Calculated properties

Compound	Space group	Case	Theory	Remark	Isotropic part of the ¹⁷O hyperfine tensor [MHz]	¹⁷O dipolar hyperfine coupling T (A∥ = a_iso + 2T) [MHz]
monoclinic HfO2	P21/c	Ta on Hf's site next to interstitial N, charge +1, spin 1/2, about C1 symmetry, nucleus: O with 3 Hf at 2.05 to 2.08 Å, 3.16 Å from the atom with the most spin	r²SCAN on HSE06 geometries	this charge is never the stable one; in a test radical the isotropic part was over 25% off the all-electron value	-12.8	-7.33